With DFT-LDA, we obtain for neutral Ga on the Se site (Ga_Se) (site 5 of 6) in a sheet of In5GaSe6 (36 atoms/cell) (remark: doubtful) a M_tot per cell of 0.000 μB and a largest on-site spin moment of 0.000 μB. With DFT (PBE), we obtain for the (100) surface of PtCu6 (C2/m) (12.9 Å film) a surface energy γ of 1.37 J/m2. With PBE+D3(BJ), we obtain for W3MoS8 (Imm2) a length of lattice vector a of 3.153 Å, a unit-cell parameter b of 24.25 Å and a lattice constant c of 5.462 Å. Calculations on Cd substituting for In in InGaTe2 (R-3m) (1 in 7) with DFT (r2SCAN) yield a substitutional energy of -0.07 eV.